Computed values

According to r2SCAN ΔSCF, a Sr_Hf-F_O pair in ordered Hf0.5Zr0.5O2 (Pc) (polar orthorhombic phase, Hf and Zr in alternate (001) planes, charge -1, on the O site with 2 Hf at 2.04 to 2.13 Å and 1 Zr at 2.17 Å, atom: F with 1 Hf at 2.15 Å, 1 Zr at 2.15 Å, 1 Sr at 2.26 Å and 5 O at 2.35 to 2.77 Å, part of the defect) (remark: such values missed their lab check, which had only other elements) has a core-level F 1s binding-energy shift (relative to F on O's site at charge +1) of -0.47 eV, an initial-state part of the F 1s shift (relative to F on O's site at charge +1) of -0.61 eV and a final-state (screening) part of the F 1s shift (relative to F on O's site at charge +1) of 0.14 eV.
At the DFT-r2SCAN level, a Ga atom (neighbours O at 1.87, 1.94, 1.99, 2.02 and 2.07 Å; nearest metal Ga at 2.86 Å; 1.95 Å from the defect) at an O vacancy with one H 2.5 Å away (charge 0; as H on metal; the missing O was bonded to 1 In and 3 Ga; the metals nearest to the vacant site are Ga at 1.8 Å, Ga at 2.0 Å, Ga at 2.3 Å, In at 2.6 Å and Ga at 3.2 Å) in indium gallium oxide (amorphous, 1 In per 2 Ga) (remark: not checked against measurements; a learned potential made the glass; this method's Ga and In couplings were 30 to 70% too small in two measured radicals; the isotropic part lacks core polarization; this form is never the stable one in HSE06) shows an isotropic ⁶⁹Ga hyperfine coupling of 221 MHz, a principal ⁶⁹Ga hyperfine value (smallest in size) of 206 MHz, a principal ⁶⁹Ga hyperfine value (middle in size) of 206 MHz and a principal ⁶⁹Ga hyperfine value (largest in size) of 250 MHz.
At the rev-vdW-DF2 level, MoF6 adsorbed on Mo(321) precovered with 5.4 Al per nm² (1.11 nm² cell) shows a net Bader charge on the adsorbate of -2.41 e, a work function change on adsorption of 0.96 eV and a highest harmonic wavenumber of the adsorbate of 592 cm-1.
According to DD-PBE0 on HSE06 geometries, an Y_Al-Ti_Al pair in aluminum nitride (charge 0, spin 1/2, about Cs symmetry, nucleus: N with 2 Al at 1.84 Å, 1 Ti at 2.01 Å and 1 Y at 2.16 Å, 2.01 Å from the atom with the most spin) has an isotropic ¹⁴N hyperfine coupling a of -2.86 MHz, an axial ¹⁴N hyperfine coupling b (A∥ = a + 2b) of 1.77 MHz, a quadrupole coupling eQVzz/h of ¹⁴N of -1.34 MHz and a net spin on the atom (in its Voronoi cell) of 0.038 electrons.
At the DFT-HSE06 level, the Sr_Si defect in silicon (q = +1, S = 1/2, Sr displaced from the lattice site) (remark: rough, as its spin state depends on the k-points; rough, as an atom is too loosely held to be harmonic) shows a stretching force constant between Sr and Si (the nearest Si among the neighbors of Sr and of its starting site) of 3.8 eV/Å², a stretching force constant between Sr and Si (the 2nd nearest Si among the neighbors of Sr and of its starting site) of 3.8 eV/Å² and a stretching force constant between Sr and Si (the 3rd to 4th nearest Si among the neighbors of Sr and of its starting site) of 3.0 eV/Å².
According to r2SCAN on r2SCAN+rVV10 geometries, the reaction Si-O + H2 → Si-H + H-O of one molecule with one Si-O bond in amorphous Zn2SiO4 (at one 1.65 Å bond picked for a low product, with the attacked Si bonded to 4 O, and the leaving O to 1 Si and 2 Zn at angles of 91° and 111° to the bond) (remark: not checked against measurements; a learned potential made the glass; the search is unsure in glasses with a metal) has an energy of the molecule beside the bond before it reacts (relative to the free gas and the empty glass) of 0.29 eV.
According to r2SCAN+rVV10 with HSE06 band edges, the K_i defect in ordered AlSb0.5As0.5 (P-4m2) (ordered alloy, under the most favorable growth conditions for the defect, Δμ_K = -0.99 eV relative to the elemental phase) (remark: a lower state may be missing; not checked against measurements) has a formation energy with Fermi level at valence band top (charge +1) of 1.81 eV and a formation energy with Fermi level in mid gap of 2.48 eV.
At the harmonic transition-state theory on rev-vdW-DF2 level, *HCOOH → *COOH + *H on CO*-precovered Ir(111), 7.8 CO* nm⁻² (cell cross-section 1.03 nm^2) (remark: this method missed its lab check on clean surfaces' barriers; the layer rearranges into a higher form than its reference, and a lower one may exist; any barrier to entering the layer is left out; the saddle is mainly another motion than the bond's breaking) shows a log10 of the reaction probability per collision from the gas (300 °C, if the layer doesn't block it) of -6.6.
At the r2SCAN with semicore states level, a Ga atom (bonded to 5 O at 1.88 to 1.99 Å) in indium gallium oxide (amorphous, 3 In per 1 Ga) (quenched, defect-free, sample ID 8) (remark: such values missed their lab check; a learned potential made the glass; the sign means little, as η is near 1) shows a quadrupole coupling C_Q of ⁷¹Ga of 14.9 MHz.
According to optB88-vdW//rev-vdW-DF2, C2H5 on Ru(0001) with 1.3 hfac nm⁻² preadsorbed (1.59 nm² cell, hfac: hexafluoroacetylacetonate) (remark: the same calculation in rev-vdW-DF2 missed its lab check on clean surfaces) has a formation energy (against CH4(g) and H2(g)) of 0.64 eV.
According to DFT-r2SCAN, a Cl_C-B_Si pair in 4H-silicon carbide (P6_3mc) (4H polytype, charge 0, on the C site with 4 Si at 1.88 to 1.90 Å and the Si site with 4 C at 1.88 to 1.89 Å, atom: Cl with 3 Si at 2.19 to 2.62 Å and 1 B at 2.37 Å, part of the defect) has a Bader charge of Cl (ground state) of -0.85 e.
At the HSE06-D3(BJ)//r2SCAN+rVV10 with a CCSD(T) cluster correction level, the etch step (*NH)SiF(CH3)2 + HF(g) + H2O(g) → *NH2 + H2O(g) + SiF2(CH3)2(g) (HF breaking the last Si-N back bond, with H2O as the proton's relay) on hydroxylated α-cristobalite SiO2(101) (4.9 OH/nm², single silanols) (supercell cross-section 1.63 nm²) (remark: r2SCAN+rVV10 missed its lab check on barriers; a higher saddle may lie on the way) shows an activation barrier (from the adsorbed state) of 0.89 eV, a transition-state energy (relative to the separated reactants) of -0.30 eV, a reverse barrier (from the adsorbed products) of 1.10 eV and an overall barrier (largest rise from any state to a later one, desorption included) of 0.91 eV.
At the HSE06 on r2SCAN geometries level, an O atom (bonded to 2 In and 2 Ga; 2.35 Å from the defect) at an O vacancy (charge 0; the missing O was bonded to 3 In and 1 Ga; nearest metals Ga at 1.5 Å, In at 2.0 Å, In at 2.4 Å, In at 2.5 Å and Ga at 3.5 Å) in indium gallium oxide (amorphous, 1 In per 1 Ga) (remark: such values missed their lab check; a learned potential made the glass) shows a quadrupole coupling C_Q of ¹⁷O of 3.56 MHz.
At the r2SCAN+rVV10 level, initially bare rutile GeO2(110), after replacing 1.9 O per nm² by S (1.07 nm² cell) (remark: sensitive to the slab's thickness) shows a mean Bader charge before the modification (surface Ge bonded to 1 S of the added atoms) of 2.55 e, a mean Bader charge after the modification (surface Ge bonded to 1 S of the added atoms) of 2.34 e, a mean length of the intact back bonds to O before the modification (surface Ge bonded to 1 S of the added atoms) of 1.935 Å and a mean length of the intact back bonds to O after the modification (surface Ge bonded to 1 S of the added atoms) of 1.936 Å.
According to transition-state theory with Eckart tunneling on r2SCAN-D4//ωB97X-D3(BJ), the gas-phase oxygen atom transfer (OAT) reaction of Pt(CH3)2(CO) with N2O forming PtO(CH3)2(CO) and N2 (remark: the same calculation in ωB97M-V missed its lab check on rates; a lower saddle may exist; a far lower saddle may exist) has a log10 of the rate constant in cm³ molecule⁻¹ s⁻¹ (100 °C, high-pressure limit) of -30.3, a log10 of the rate constant in cm³ molecule⁻¹ s⁻¹ (200 °C, high-pressure limit) of -26.6, a log10 of the rate constant in cm³ molecule⁻¹ s⁻¹ (300 °C, high-pressure limit) of -24.2 and a log10 of the rate constant in cm³ molecule⁻¹ s⁻¹ (400 °C, high-pressure limit) of -22.4.
According to r2SCAN on HSE06 geometries, a Ti_Hf-S_O pair in m-hafnium oxide (charge -2, spin 1, on the O site with 3 Hf at a mean 2.08 Å, about C1 symmetry, nucleus: O with 3 Hf at 2.09 to 2.21 Å and 1 Ti at 2.16 Å, 2.16 Å from the atom with the most spin) has a quadrupole coupling eQVzz/h of ¹⁷O of 0.32 MHz and a net spin on the atom (in its Voronoi cell) of 0.049 electrons.
According to r2SCAN+rVV10, a Si3≡Si• dangling bond near the HfSiO4/Si(001) interface (0.5 Å into the Si from interface 2, the lower (001) face of Si against HfSiO4, total charge 0, reaction: Si-Cl + H2O → Si-OH + HCl) (remark: one path at one site in one model; more than one step, with one saddle converged; not checked against measurements) has a forward barrier of 1.49 eV.
At the r2SCAN+rVV10//rev-vdW-DF2 level, the reaction SiI* → I* + Si* on Si/Ti-terminated Ti5Si3(0001) (remark: the same calculation in rev-vdW-DF2 missed its lab check; run without spin, with rev-vdW-DF2's change with spin added; the program warned about an electronic state; the saddle is mainly another motion than the bond's breaking) shows an activation barrier from the adsorbed reactant of 0.61 eV.
According to DFT-r2SCAN, an O atom (bonded to 2 In and 2 Ga; 2.71 Å from the defect) at an O vacancy holding two H (charge 0; as two H on metals; the missing O was bonded to 2 In, 1 Ga and 1 Zn; nearest metals Zn at 1.7 Å, Ga at 2.0 Å, In at 2.8 Å, In at 2.8 Å and In at 3.2 Å) in amorphous 3:2:1 indium-gallium-zinc oxide (remark: not checked against measurements; a learned potential made the glass; includes a lasting rearrangement of the glass; with the core hole its sign may differ) has an initial-state O 1s binding-energy shift (relative to its element's mean in the defect-free film) of 0.23 eV and an initial-state O 1s binding-energy shift (relative to the same atom without the defect) of -0.13 eV.
At the rev-vdW-DF2 on r2SCAN+rVV10 geometries level, the reaction Si-N + HCl → Si-Cl + H-N of one molecule with one Si-N bond in Si2N2O in non-crystalline form (for a single 1.87 Å bond selected for a low-lying final state, target Si attached to 1 O and 3 N, leaving N 3-fold coordinated by Si at 89° and 153° to the bond) (remark: the same calculation in r2SCAN+rVV10 missed its lab check on reaction energies; a learned potential made the glass) shows a reaction energy (from the free gas and the empty glass, negative if favourable) of -1.03 eV.
According to RPBE//rev-vdW-DF2, the reaction AlH(CH3)2* → Al(CH3)2* + H* on Al-terminated RuAl(100) precovered with 2.5 (EtCp) per nm² (1.61 nm² cell) (remark: the layer rearranges into a higher form than its reference, and a lower one may exist; the search may have missed a lower arrangement of the layer) has an energy of the transition state relative to the gas-phase reactant of 1.79 eV.
According to PBEsol on r2SCAN geometries, Mg substituting for Ru in amorphous Ru72B28 (average over sites) (remark: the same calculation in r2SCAN missed its lab check; a learned potential made the glass; some hops differ from the host atom's; only 1 site gave a value; sites were chosen for an easy hop of the host's atom) has an activation energy of the vacancy hop relative to Ru's own (barrier difference less binding) of -1.72 eV.
According to rev-vdW-DF2, the reaction HfH(cyclo[CCHCHCHCH])(NH)* → HfH(NH)* + cyclo[CCHCHCHCH]* on Hf/N-terminated HfN(100) (remark: a much lower path may exist) has a Hf-C distance in the transition state (breaking bond) of 2.94 Å, a magnitude of the transition state's imaginary frequency (rigid slab) of 83 cm-1, a net Bader charge on the adsorbate in the transition state of -1.49 e and a zero-point correction to the forward barrier of -0.13 eV.
At the HSE06-D3(BJ)//r2SCAN+rVV10 level, the etch reaction 1/2 Y2O3(s) + 3 HCl(g) + 2 PMe3(g) → YCl3(PMe3)2(g) + 1.5 H2O(g) of bulk Y2O3 (Ia-3) (remark: only r2SCAN+rVV10 has a lab check's verdict) shows an overall reaction energy per atom removed of -1.48 eV.